compound, space group, case, functional, remark, result
Pt2AgCu3, Amm2, "(010) surface, 3.7 Å film", r²SCAN, doubtful, mean density of states in a window of roughly ±0.2 eV centred on EF 0.527 states/eV per atom
ordered Sn₀.₅Si₀.₅O₂, "P4̄2₁m, tetragonal", "(100)-oriented surface, 6.8 Å film", LDA, doubtful: it includes the strain energy of another functional's geometry, surface energy per unit area 1.44 J/m²
Al₃P₂As, "P1, triclinic", "neutral interstitial aluminum (Alᵢ), 24-atom cell", WC, doubtful, total magnetization of the cell 0.000 μ_B; maximum local spin moment 0.000 μ_B
Sn₂SSeTe₂, "P3m1, trigonal", "substitutional chlorine impurity at the tellurium site (ClTe) (site 1 of 2), 1 in 8", MACE-MPA-0 (machine-learned potential), doubtful: it includes the strain energy of another functional's geometry, substitutional energy -1.46 eV